DFT results

The (100) surface of AgPb2ClBr4 in C2/m (17.8 Å film) was studied in PBEsol+D3(BJ), where its ionisation energy equals 6.26 eV.
ordered Rb0.5Li0.5Cl(100) in Cmcm, #63 (d_slab = 8.2 Å) was studied in DFT-LDA, where its ionisation energy equals 6.42 eV.
Within vdW-DF2, a sheet of WMoS2Se2 in P2/m (3 layers) (remark: doubtful) is found to have an ionisation energy of 5.55 eV.
Within HSE06 hybrid DFT, Ti2TaO6(11-20) in P-31m, #162 (d_slab = 9.9 Å) is found to have an ionisation energy of 5.00 eV.
A sulfur atom occupying a selenium lattice site (site 2 of 3) in a sheet of PtHf2Se3Te3 (site fraction 1/9) was studied in HISS+SOC, where its ionisation energy equals 5.22 eV.
Within SG4, GaRaAs(11-20) in P3m1, #156 (d_slab = 10.9 Å) is found to have an ionisation energy of 2.90 eV.
A nanosheet of ZrP2O6F2 was studied in r2SCAN meta-GGA, where its ionisation energy equals 8.30 eV.
AlVF5(001) in Immm, #71 (d_slab = 7.6 Å) was studied in r2SCAN+D3(BJ)-ATM, where its ionisation energy equals 6.87 eV.
Within HSE06 hybrid DFT, a nanosheet of Bi2Pb2S5 in P-3m1, #164 (2-layer stack) is found to have an ionisation energy of 6.45 eV.
Within r2SCAN meta-GGA, ordered AlAs0.5Sb0.5(010) in Pmc21, #26 (d_slab = 21.7 Å) is found to have an ionisation energy of 5.01 eV.
ordered LiTe0.5S1.5(001) in P21/c, #14 (d_slab = 7.7 Å) was studied in GGA-PBEsol, where its ionisation energy equals 5.59 eV.
Within r2SCAN+D3(BJ), a nanosheet of SnCu2Cl6 in R-3, #148 (2-layer stack) is found to have an ionisation energy of 6.03 eV.
A nanosheet of BiSrSe2F in P4/nmm, #129 (2-layer stack) was studied in vdW-DF-C09, where its ionisation energy equals 5.41 eV.
Within HSE06 hybrid DFT, the (010) surface of CsLiCu2Br4 in I222 (12.5 Å film) is found to have an ionisation energy of 6.53 eV.
Pd3Fr2Te4(110) in Fmmm, #69 (d_slab = 11.9 Å) was studied in HSE06 hybrid DFT, where its ionisation energy equals 3.47 eV.
Within HSEsol, Ge2Si5C(010) in Cm, #8 (d_slab = 7.3 Å) is found to have an ionisation energy of 5.08 eV.
Within GGA-PBEsol, TaYO4(100) in Pmn21, #31 (d_slab = 8.9 Å) is found to have an ionisation energy of 5.19 eV.
Ag2CaTeSe4(110) in Imma, #74 (d_slab = 5.7 Å) was studied in GGA-PBEsol, where its ionisation energy equals 5.00 eV.
Within DFT-LDA, SnCa2Se4(010) in Pbam, #55 (d_slab = 17.5 Å) is found to have an ionisation energy of 5.39 eV.
HfCu2SSe2(001) in C2/m, #12 (d_slab = 13.3 Å) was studied in HSE06 hybrid DFT, where its ionisation energy equals 4.99 eV.
A (100)-cut slab of Zn2BeTe3 (t_film ≈ 8 Å, surface ∥ parent {110}_cubic, outermost Te → O) was studied in DFT-LDA, where its ionisation energy equals 6.39 eV.
Within DFT-LDA, GaCd2CuS4(010) in Cm, #8 (d_slab = 9.7 Å) is found to have an ionisation energy of 5.21 eV.
CoSrGe2O6(001) in C2/c, #15 (d_slab = 5.3 Å) was studied in HSE06 hybrid DFT, where its ionisation energy equals 6.74 eV.
CoBiO3(100) in Pnma, #62 (d_slab = 10.9 Å) was studied in GGA-PBEsol, where its ionisation energy equals 4.73 eV.